First-principles data

Q: What does HSE06 give for Pb2Hg2Se3Te in P3m1?
A: The calculated E_gap is 0.44 eV.

Task: estimate the HSE06 result for RbLiMoO4 in #159 (-0.5% biaxial strain in the (0001) plane).
Answer: out-of-plane strain normal to (0001) 0.269 %